Crystal & Symmetry & Method & Result \\
\hline
BaGd$_2$NiO$_5$ & Immm & DFT (r2SCAN) & magnetic moment per atom 0.00 μB/atom \\
1:2 ordered perovskite Ba$_3$MgTa$_2$O$_9$ & - & r2SCAN+U, scaled to measurement & E$_{em}$(Mn²⁺) from r²SCAN+U 1.77 eV \\
Rb$_8$Na$_{16}$Sb$_7$AsSe$_{32}$ & I$\bar{4}$2m & HSEsol & magnetic moment per atom 0.00 μB/atom \\
Ba$_3$SrTa$_2$O$_9$ & P$\bar{3}$m1 & hybrid DFT (HSE06) & magnetic moment per atom 0.00 μB/atom \\